With r²SCAN+rVV10, we obtain for a slab model of the monoclinic HfO2 (100) surface (P21/c, free-standing, 6 cation layers) (2×1 cell, bare) (remark: the same calculation in HSE06 missed its lab check; the k-mesh can miss a band edge) an ionisation potential from the bulk valence band maximum averaged over the two faces of 7.93 eV.
With one-shot HSE06 on r²SCAN+rVV10 orbitals and geometries, we obtain for a free-standing (111) film of 5 cation layers cut from polar orthorhombic (Pca21) Hf0.5Zr0.5O2 (polar axis c, Hf and Zr in alternate planes, with 4 × (O added as a peroxide) on each face per 45 Å² cell) (remark: not checked against measurements; the k-mesh can miss a band edge) an ionization energy I at the face with positive polarization charge of 7.47 eV, an ionization potential (IP) of the negative polar face of 8.58 eV, an electron affinity (EA) on the face with positive polarisation charge of 3.47 eV, an Eea (negatively polarised face) of 4.58 eV and a calculated band gap (counting any surface states) of 4.0 eV.
With one-shot HSE06 on r²SCAN+rVV10 orbitals and geometries, we obtain for a free-standing (110) film of 6 cation layers cut from tetragonal (P42/nmc) ZrO2 (indexed on a 3.6 × 3.6 × 5.2 Å cell, with 2 HCl taken up on each face per 26 Å² cell) (remark: not checked against measurements; it may have no barrier to the lower form; sensitive to the arrangement of H; only metastable; the k-mesh can miss a band edge) a VBM depth below the mean vacuum level of the two faces of 8.77 eV, an average electron affinity (EA) of the top and bottom surfaces of 3.79 eV and a calculated band gap (counting any surface states) of 5.0 eV.